Computed values

Task: estimate the r2SCAN result for HfZrRuZn in I4/mmm (on the lattice of HfNbRuZn).
Answer: density of states within about 0.2 eV of the Fermi level 0.292 states/eV per atom

Task: estimate the OFR2 result for CaFeO2 in P4/mmm.
Answer: density of states within about 0.2 eV of the Fermi level 0.445 states/eV per atom, mean Fermi velocity 3.715 10⁵ m/s, spin polarisation near the Fermi level -60.69 % and largest spin moment on one atom 2.764 μB